Simulation summary

We ran r2SCAN+rVV10 on a Pca2_1 ZrO₂ (111) slab in vacuum (6 cation layers) (bulk polarization along c, 1×2 supercell, OH⁻ on the positive termination and H⁺ on the negative one, each at a coverage of 2 per 92 Å² cell) (remark: not checked against measurements) and found that its mean bond length of O bound to 2 cations (at the polarization's positive face) is 2.03 Å, its mean Bader charge of O bound to 2 cations (at the polarization's positive face) is -1.29 e, its mean bond length of O bound to 3 cations (at the polarization's positive face) is 2.19 Å, its mean Bader charge of O bound to 3 cations (at the polarization's positive face) is -1.33 e, its mean bond length of O bound to 4 cations (at the polarization's positive face) is 2.19 Å and its mean Bader charge of O bound to 4 cations (at the polarization's positive face) is -1.35 e. We ran r2SCAN on N_O in amorphous In-Ga-Zn-O (In:Ga:Zn = 4:2:3) (original site bonds O–Ga 1.80 Å, O–Zn 1.89 Å, O–In 2.14 Å, EF = E_CBM, chemical potentials from ½N₂ and ½O₂) (remark: a learned potential made the glass; not checked against measurements, and a related check on crystals missed; a single hole may be bound too weakly; one site in one model) and found that its formation energy (charge 0) is 4.75 eV.